Calculated properties

| compound | theory | shortest distance across [Å] | interface dipole [eV] |
|---|---|---|---|
| tetragonal TiGa3(112)/orthorhombic Ca2Ga2O5(010) interface | r2SCAN+rVV10 | 1.83 | 0.32 |
| Fm-3m PtSn2(111) on Fm-3m K2SnCl6(111) | r2SCAN+rVV10 | 3.30 | -0.04 |
| C15 HfMo2(100)/orthorhombic CuSbS2(100) interface | r2SCAN+rVV10 | 2.34 | -0.93 |
| trigonal PtSe2(0001)/cubic PbSe(100) interface | r2SCAN+rVV10 | 3.50 | 0.42 |